Crystal; System; Method; Remark; Defect concentration n_d that lowers κ_L by 10% at room temperature [per cm³]; Defect concentration n_d that lowers κ_L by 50% at room temperature [per cm³]
3C-SiC; W_Si center, q = +2, no scattering by free electrons or holes; r²SCAN + T-matrix and Boltzmann transport; "this method missed its lab check on dopants that give free carriers; the defect's scattering is probably a little low"; 1.1e+18; 3.2e+19